Computed values

- Cr2FeRuN [P4/mmm], -1% biaxial strain in the (110) plane: PBEsol electronic density of states near the Fermi level (within about 0.2 eV) 1.154 states/eV per atom, strain-induced change in total energy 4.136 meV/atom, mean in-plane stress (negative in compression) -6.412 GPa
- trigonal PbSiGe₂ [P3m1]: PBE electronic density of states near the Fermi level (within about 0.2 eV) 0.192 states/eV per atom
- tetragonal La₂PbTiO₆ [P4/mmm]: r²SCAN (remark: doubtful) electronic density of states near the Fermi level (within about 0.2 eV) 0.473 states/eV per atom
- rhombohedral HfTa₄C₅ [R3̄m], (0001) plane strained biaxially by -0.5%: r²SCAN electronic density of states near the Fermi level (within about 0.2 eV) 0.259 states/eV per atom
- WNbCN [Pm]: PBEsol electronic density of states near the Fermi level (within about 0.2 eV) 0.510 states/eV per atom
- rhombohedral Mn₂PBr [R3m]: PBE (remark: not the ground state) electronic density of states near the Fermi level (within about 0.2 eV) 0.724 states/eV per atom, ⟨v_F⟩ 1.828 10⁵ m/s, spin polarization around the Fermi energy -65.46 %, maximum local spin moment 4.127 Bohr magnetons
- hexagonal AgIn [P6̄m2], (112̄0) plane strained biaxially by -2%: LDA (VWN) electronic density of states near the Fermi level (within about 0.2 eV) 0.299 states/eV per atom, ⟨v_F⟩ 10.97 10⁵ m/s
- hexagonal FeSe: PBE electronic density of states near the Fermi level (within about 0.2 eV) 1.096 states/eV per atom, spin polarization around the Fermi energy -42.29 %, Hill-averaged shear modulus G_H 36.44 GPa, Young's modulus E in the Hill approximation 94.67 GPa, second-order elastic constant C11 126.8 GPa, second-order elastic constant C12 58.65 GPa
- Cu [Fm-3m]: PBE electronic density of states near the Fermi level (within about 0.2 eV) 0.304 states/eV per atom, ⟨v_F⟩ 10.89 10⁵ m/s, Hill-averaged shear modulus G_H 50.89 GPa, Young's modulus E in the Hill approximation 136.1 GPa, second-order elastic constant C11 174.6 GPa, second-order elastic constant C12 122.2 GPa [measured: shear modulus 44 GPa (approximate value), Young's modulus 117 GPa (bulk material), C11 168 GPa (fcc, single crystal, 298 K), C12 121.4 GPa (fcc)]
- trigonal ordered Sn₀.₃₇₅Ge₀.₆₂₅ [P3m1], +0.75% [112̄0] uniaxial strain: PW91 electronic density of states near the Fermi level (within about 0.2 eV) 0.119 states/eV per atom
- orthorhombic CoNi₂Si₆ [Immm], at 2.5 gigapascals: WC electronic density of states near the Fermi level (within about 0.2 eV) 0.136 states/eV per atom
- trigonal PdNi [P3̄m1], (0001) plane strained biaxially by -1%: r²SCAN electronic density of states near the Fermi level (within about 0.2 eV) 1.611 states/eV per atom, ⟨v_F⟩ 2.418 10⁵ m/s, spin polarization around the Fermi energy -77.15 %, maximum local spin moment 0.892 Bohr magnetons
- orthorhombic Ag₆GaBi [Pmm2], (001) plane strained biaxially by -0.75%: PBEsol electronic density of states near the Fermi level (within about 0.2 eV) 0.288 states/eV per atom, mean in-plane stress (negative in compression) -0.816 GPa
- hcp Os, (112̄0) plane strained biaxially by +3%: LDA electronic density of states near the Fermi level (within about 0.2 eV) 0.635 states/eV per atom, ⟨v_F⟩ 7.600 10⁵ m/s, strain-induced change in total energy 69.63 meV/atom, mean in-plane stress (negative in compression) 25.53 GPa
- MnFe [P4/mmm]: WC (remark: doubtful) electronic density of states near the Fermi level (within about 0.2 eV) 1.453 states/eV per atom, ⟨v_F⟩ 3.321 10⁵ m/s
- HfSTe, 2D form: PBEsol electronic density of states near the Fermi level (within about 0.2 eV) 0.247 states/eV per atom
- C15b HfNi₅: r2SCAN+rVV10 electronic density of states near the Fermi level (within about 0.2 eV) 0.986 states/eV per atom
- β-In₂Se₃, (0001) plane strained biaxially by +3%: optB88-vdW electronic density of states near the Fermi level (within about 0.2 eV) 0.129 states/eV per atom
- trigonal NbSSe [P3̄m1]: LDA (VWN) electronic density of states near the Fermi level (within about 0.2 eV) 0.892 states/eV per atom
- R8 Ge [R-3], -1.5% biaxial strain in the (11-20) plane: PBEsol electronic density of states near the Fermi level (within about 0.2 eV) 0.130 states/eV per atom, strain-induced change in total energy 3.911 meV/atom, mean in-plane stress (negative in compression) -2.021 GPa
- Co2NiCu2Al5 [P4mm]: PBEsol electronic density of states near the Fermi level (within about 0.2 eV) 0.372 states/eV per atom, spin polarization around the Fermi energy 11.95 %, maximum local spin moment 0.416 Bohr magnetons
- VFe2Be [Fm-3m], on the lattice of VFe2Al: PBEsol electronic density of states near the Fermi level (within about 0.2 eV) 0.826 states/eV per atom, ⟨v_F⟩ 2.142 10⁵ m/s, spin polarization around the Fermi energy -80.57 %, maximum local spin moment 0.687 Bohr magnetons, free-carrier plasma energy averaged over all directions 3.396 eV, product of resistivity and electron mean free path, averaged over directions 10.59 10⁻¹⁶ Ω m²
- InCuH2O2 [P-4m2], at 6 GPa: r2SCAN+rVV10 (remark: doubtful) electronic density of states near the Fermi level (within about 0.2 eV) 0.075 states/eV per atom
- InBNAs [Pmm2]: revTPSS electronic density of states near the Fermi level (within about 0.2 eV) 0.266 states/eV per atom, ⟨v_F⟩ 6.798 10⁵ m/s